compound & symmetry & case & theory & remark & result \\
\hline
α-cristobalite SiO$_2$(101) with a single-silanol density of 4.9 × 10^14 cm⁻² & - & etch step (*O)3Si(OH) + HF(g) + NH3(g) → (*O)3SiF + H2O(g) + NH3(g) (HF replacing OH, with NH3 as the proton's relay), periodic surface cell, 1.63 nm² in area & r2SCAN+rVV10 & this method missed its lab check on barriers; a higher saddle may lie on the way; the saddle covers only a later part of the step; the saddle covers only part of the step & reverse barrier from the adsorbed products 0.65 eV \\
Mo$_3$Si & Pm-3n & Ru$_\text{i}$ migration & RPBE on r2SCAN geometries & not checked against measurements & migration barrier in all three dimensions 1.49 eV; formation energy of the highest transition state for Ru migration, referenced to bulk Ru 7.01 eV \\